DFT results

Crystal & Space group & System & Method & Remark & Result \\
\hline
tetragonal PdAg$_4$Zn$_5$ & No. 123 & (101) facet, film thickness 6.0 Å & DFT (r2SCAN) & - & D(E) averaged from about 0.2 eV below to about 0.2 eV above E$_F$ 0.359 states/eV per atom \\
hexagonal Fe$_6$SiGe$_2$ & No. 189 & - & BEEF-vdW & - & D(E) averaged from about 0.2 eV below to about 0.2 eV above E$_F$ 0.616 states/eV per atom; spin polarization near the Fermi level -57.11 %; maximum site-projected spin moment 2.287 μB \\
MnCuGa & P-6m2 & (11-20) surface, 6.1 Å film & AM05 & - & D(E) averaged from about 0.2 eV below to about 0.2 eV above E$_F$ 0.662 states/eV per atom; spin polarization near the Fermi level -39.06 %; maximum site-projected spin moment 3.363 μB \\
L21 HfNi$_2$Al & - & (110) facet, film thickness 8.5 Å & TM & - & D(E) averaged from about 0.2 eV below to about 0.2 eV above E$_F$ 0.579 states/eV per atom \\
ScRhAu2 & I4/mmm & (100) surface, 7.8 Å film & DFT (PBEsol) & - & D(E) averaged from about 0.2 eV below to about 0.2 eV above E$_F$ 0.562 states/eV per atom \\
hexagonal Mn$_3$Cu$_4$Ge$_2$ & No. 189 & (10$\bar{1}$0) facet, film thickness 17.9 Å & HISS & - & D(E) averaged from about 0.2 eV below to about 0.2 eV above E$_F$ 0.252 states/eV per atom; spin polarization near the Fermi level -22.80 %; maximum site-projected spin moment 4.399 μB \\
tetragonal CoPt$_4$Ni$_4$ & No. 139 & (100) facet, film thickness 4.0 Å & HISS & - & D(E) averaged from about 0.2 eV below to about 0.2 eV above E$_F$ 0.152 states/eV per atom; spin polarization near the Fermi level 63.56 %; maximum site-projected spin moment 2.572 μB \\
tetragonal LaZnSi & No. 119 & (100) facet, film thickness 6.3 Å & HISS+SOC & - & D(E) averaged from about 0.2 eV below to about 0.2 eV above E$_F$ 0.616 states/eV per atom \\
hexagonal MgSc$_2$N & No. 194 & - & DFT (PBEsol) & - & D(E) averaged from about 0.2 eV below to about 0.2 eV above E$_F$ 0.961 states/eV per atom \\
ScAl2Si2 & P-3m1 & - & DFT (r2SCAN) & - & D(E) averaged from about 0.2 eV below to about 0.2 eV above E$_F$ 0.346 states/eV per atom \\
tetragonal Ca$_2$Mg$_5$Y & No. 139 & - & r2SCAN+D3(BJ)-ATM & - & D(E) averaged from about 0.2 eV below to about 0.2 eV above E$_F$ 0.677 states/eV per atom \\
tetragonal ZrPt$_7$Si$_2$ & No. 139 & - & r2SCAN+rVV10 & - & D(E) averaged from about 0.2 eV below to about 0.2 eV above E$_F$ 0.209 states/eV per atom \\
CaIrSn & - & slab cut parallel to the (100) plane, ca. 11 Å thick, in the ordered crystal's own setting, outermost Ca sites occupied by La & rVV10 & - & D(E) averaged from about 0.2 eV below to about 0.2 eV above E$_F$ 0.560 states/eV per atom \\
cubic W$_3$Cr & No. 225 & (110) facet, film thickness 6.5 Å & vdW-DF-cx & doubtful & D(E) averaged from about 0.2 eV below to about 0.2 eV above E$_F$ 0.960 states/eV per atom \\
orthorhombic Sc$_6$NiZn$_5$ & No. 65 & (010) facet, film thickness 20.8 Å & DFT (LDA) & - & D(E) averaged from about 0.2 eV below to about 0.2 eV above E$_F$ 0.863 states/eV per atom \\
tetragonal BaIn$_4$Ge$_2$ & No. 136 & (001) facet, film thickness 11.2 Å & optB88-vdW & - & D(E) averaged from about 0.2 eV below to about 0.2 eV above E$_F$ 0.473 states/eV per atom \\
monoclinic ZrVTe$_4$ & No. 10 & - & TM & doubtful & D(E) averaged from about 0.2 eV below to about 0.2 eV above E$_F$ 0.463 states/eV per atom \\
hexagonal Nb$_2$V$_3$Fe & No. 194 & (10$\bar{1}$0) facet, film thickness 12.9 Å & OFR2 & - & D(E) averaged from about 0.2 eV below to about 0.2 eV above E$_F$ 1.274 states/eV per atom \\
tetragonal MoO$_2$ & - & (101) facet, film thickness 7.8 Å & vdW-DF2 & - & D(E) averaged from about 0.2 eV below to about 0.2 eV above E$_F$ 0.553 states/eV per atom; spin polarization near the Fermi level 24.09 %; maximum site-projected spin moment 0.813 μB \\
tetragonal TiMnAl$_2$ & No. 123 & (110) facet, film thickness 5.9 Å & DFT (r2SCAN) & - & D(E) averaged from about 0.2 eV below to about 0.2 eV above E$_F$ 0.640 states/eV per atom; spin polarization near the Fermi level -16.96 %; maximum site-projected spin moment 3.919 μB \\
monoclinic Sc$_5$AsTe$_5$ & No. 12 & (100) facet, film thickness 12.0 Å & DFT (LDA) & - & D(E) averaged from about 0.2 eV below to about 0.2 eV above E$_F$ 0.641 states/eV per atom \\
orthorhombic InGaBSb$_3$ & No. 44 & - & DFT (r2SCAN) & - & D(E) averaged from about 0.2 eV below to about 0.2 eV above E$_F$ 0.043 states/eV per atom \\
Pd3Se & Cmcm & (100) surface, 3.8 Å film & DFT (PBEsol) & - & D(E) averaged from about 0.2 eV below to about 0.2 eV above E$_F$ 0.742 states/eV per atom \\
tetragonal Rh$_3$Pt & No. 139 & (100) facet, film thickness 7.6 Å & r2SCAN+D3(BJ)-ATM & - & D(E) averaged from about 0.2 eV below to about 0.2 eV above E$_F$ 1.697 states/eV per atom \\